Calculated properties

| formula | symmetry | method | ΔEf [eV per atom] | experiment |
|---|---|---|---|---|
| AuBrCl2 | C2221 | rev-vdW-DF2 | -0.3 | - |
| tetragonal Cs2(ClO4)Br | I-42m | r2SCAN | -1.0 | - |
| KInCl3 | R-3 | r2SCAN+rVV10 | -1.6 | - |
| trigonal KBaCu2Sb2 | P-3m1 | r2SCAN | -0.6 | - |
| tetragonal Li2BeSe2 | I-42d | r2SCAN+rVV10 | -1.2 | - |
| cubic potassium metaborate (KBO2) | Fd-3m | r2SCAN | -2.2 | KBO2 (R-3c): formation enthalpy = -981.6 kJ/mol, or -2.543 eV/atom (298.15 K) |
| Ca4NiBN4 | P4/mmm | r2SCAN | -1.1 | - |
| YSGG garnet | - | r2SCAN | -3.3 | - |
| SrCu2S2 | P-3m1 | r2SCAN | -1.1 | - |
| monoclinic Mo8P5 | Pm | r2SCAN | -0.5 | - |
| Se3Br2 | C2 | r2SCAN+rVV10 | 0.0 | - |
| spinel HgAl2Se4 | - | HSE06 | -0.8 | - |
| ZrCuSiAs-type CaFeAsH | - | r2SCAN | -0.7 | - |
| trigonal BaPt6B4 | P-3m1 | r2SCAN | -0.5 | - |
| YAsSe | P4/nmm | r2SCAN | -1.6 | - |
| monoclinic LiAlB2O5 | C2/c | r2SCAN | -2.8 | - |
| trigonal Ba2MnCd3Sb4 | P3m1 | r2SCAN+rVV10 | -0.7 | - |
| orthorhombic Gd2Co3B6 | Cmmm | r2SCAN | -0.5 | - |
| triclinic rubidium dihydrogen phosphate (RbH2PO4) | P1 | HSE06 | -1.9 | RbH2PO4 (I-42d): formation enthalpy = -1562.9 kJ/mol (298 K) |
| tetragonal LiCuS | P4/nmm | r2SCAN | -0.8 | - |
| cubic PtSnSe | P2_13 | r2SCAN | -0.6 | - |
| hexagonal OsIrB2 | P-6m2 | r2SCAN | -0.2 | - |
| orthorhombic magnesium peroxide (MgO2) | Pnnm | r2SCAN+rVV10 | -1.9 | MgO2 (Pa-3): formation enthalpy = -622 kJ/mol (298 K) |
| ZrTiSe4 | P2/m | r2SCAN+D4 | -1.4 | - |